Compound & Symmetry & System & Functional & Remark & Result \\
\hline
Ta₂Sn₂S₇Se & P3m1, #156 & As substituting for S (site 1 of 7), 1 in 28 & optB88-vdW & - & average DOS within approximately ±0.4 eV of the Fermi level 0.336 states/eV per atom \\
LaIr₂SnSb & Cmme, #67 & Ga substituting for Sn, 1 in 6 & optB88-vdW & - & average DOS within approximately ±0.4 eV of the Fermi level 0.624 states/eV per atom \\
ScHfIrCo & F-43m, #216 & - & r²SCAN & - & average DOS within approximately ±0.4 eV of the Fermi level 0.338 states/eV per atom; spin polarization around the Fermi energy 63.86 %; highest spin magnetic moment among all atomic sites 1.482 μ_B \\
Sc₄Pd₂CuGa & R-3m, #166 & Ge substituting for Ga, 1 in 4 & HISS & - & average DOS within approximately ±0.4 eV of the Fermi level 0.472 states/eV per atom \\
Pd3Sn2S2 & I213 & - & GGA-PBEsol & - & average DOS within approximately ±0.4 eV of the Fermi level 0.372 states/eV per atom \\
Ni₃InSnSe₂ & R-3m, #166 & - & HISS & - & average DOS within approximately ±0.4 eV of the Fermi level 0.271 states/eV per atom \\
MnRhSb & F-43m & - & GGA-PBEsol & - & average DOS within approximately ±0.4 eV of the Fermi level 0.619 states/eV per atom; spin polarization around the Fermi energy 20.41 %; highest spin magnetic moment among all atomic sites 3.382 μ_B; magnetocrystalline anisotropy per atom (positive favours an easy axis over an easy plane) 0.000 meV per atom; magnetocrystalline anisotropy constant K (K > 0 for an easy axis) 0.000 MJ/m³; orbital moment m_orb of the most strongly magnetic element 0.030 μ_B \\
CoNi₂Cu₃Al₆ & Cmmm, #65 & neutral Ni antisite on the Cu site (next to 8 Al, 3 Cu and 3 Ni), 24-atom cell & GGA-PBEsol & - & average DOS within approximately ±0.4 eV of the Fermi level 0.370 states/eV per atom; spin polarization around the Fermi energy -1.67 %; net spin magnetic moment per cell 0.287 μ_B; highest spin magnetic moment among all atomic sites 0.170 μ_B \\
cubic perovskite BaMoO3 & Pm-3m & Se substituting for Mo, 12.5% Se & r2SCAN+SOC & - & average DOS within approximately ±0.4 eV of the Fermi level 0.366 states/eV per atom \\
SrCr4Se8 & R-3m & - & SOGGA & - & average DOS within approximately ±0.4 eV of the Fermi level 0.524 states/eV per atom; spin polarization around the Fermi energy 85.69 %; highest spin magnetic moment among all atomic sites 2.724 μ_B \\
U₂N₂Te & I4/mmm, #139 & C substituting for N, 1 in 10 & r²SCAN & - & average DOS within approximately ±0.4 eV of the Fermi level 0.738 states/eV per atom; spin polarization around the Fermi energy 99.35 %; net spin magnetic moment per cell 19 μ_B; highest spin magnetic moment among all atomic sites 1.931 μ_B \\
ZrNbAlC & P63mc & Ta substituting for Nb, 1 in 8 & LDA (VWN) & - & average DOS within approximately ±0.4 eV of the Fermi level 0.361 states/eV per atom \\
V₇Pt & Im-3m, #229 & Cu substituting for Pt, 1 in 4 & LDA & - & average DOS within approximately ±0.4 eV of the Fermi level 1.267 states/eV per atom \\
ScPd₂Ag & P4/mmm, #123 & Cu substituting for Ag, 1 in 8 & GGA-PBEsol & - & average DOS within approximately ±0.4 eV of the Fermi level 0.475 states/eV per atom \\
germanium(II) sulfide (GeS) & Amm2, #38 & Ga substituting for Ge (4-fold site), 1 in 12 & HSE & - & average DOS within approximately ±0.4 eV of the Fermi level 0.120 states/eV per atom \\
Ti2FeAl3 & P63/mmc & Mn substituting for Fe, 25% Mn & LDA & - & average DOS within approximately ±0.4 eV of the Fermi level 1.035 states/eV per atom; highest spin magnetic moment among all atomic sites 0.000 μ_B \\
paolovite (Pd₂Sn) & - & Co substituting for Sn, 1 in 8 & GGA-PBEsol & - & average DOS within approximately ±0.4 eV of the Fermi level 0.481 states/eV per atom; spin polarization around the Fermi energy -31.67 %; net spin magnetic moment per cell 2.251 μ_B; highest spin magnetic moment among all atomic sites 2.067 μ_B \\
Sr2Ag3AlSn4 & P-4m2 & neutral Sn vacancy (site 3 of 3), 30-atom cell & r2SCAN+rVV10+SOC & - & average DOS within approximately ±0.4 eV of the Fermi level 0.261 states/eV per atom \\
ruthenium diboride (RuB₂) & Pmmn, #59 & Ga substituting for B, 6.25% Ga & revTPSS & - & average DOS within approximately ±0.4 eV of the Fermi level 0.261 states/eV per atom \\
TiAl₇ & Fm-3m, #225 & neutral Al antisite on the Ti site, 32-atom cell & LDA & - & average DOS within approximately ±0.4 eV of the Fermi level 0.541 states/eV per atom \\
Ba₂SrReO₆ & R-3, #148 & neutral Sr antisite on the Ba site, 30-atom cell & GGA-PBEsol & doubtful: the moment doesn't fit the electron count, so bands are partly filled on this k-mesh & average DOS within approximately ±0.4 eV of the Fermi level 0.474 states/eV per atom; spin polarization around the Fermi energy 26.07 %; net spin magnetic moment per cell 1.775 μ_B; highest spin magnetic moment among all atomic sites 0.345 μ_B \\
CaAg4P2 & Cmmm & neutral Ca interstitial, 35-atom cell & GGA-PBEsol & - & average DOS within approximately ±0.4 eV of the Fermi level 0.248 states/eV per atom \\
TiSbSe4 & - & sheet & r²SCAN & - & average DOS within approximately ±0.4 eV of the Fermi level 0.305 states/eV per atom \\
ScFe₈Al₃ & P3m1, #156 & - & GGA-PBEsol & - & average DOS within approximately ±0.4 eV of the Fermi level 1.081 states/eV per atom; spin polarization around the Fermi energy -1.09 %; highest spin magnetic moment among all atomic sites 1.237 μ_B \\